DFT results

formula  symmetry  case  method  result
cubic In₄AsN₃  P4̄3m  uniaxial [001] strain of +1.5%, laterally clamped  PBE  strain energy per atom 1.406 meV/atom; uniaxial stress (tension positive) 1.853 GPa
Sr2AgInO4  P4/mmm  -  PBEsol  calculated smallest valence-to-conduction band gap at the same k-point 1.567 eV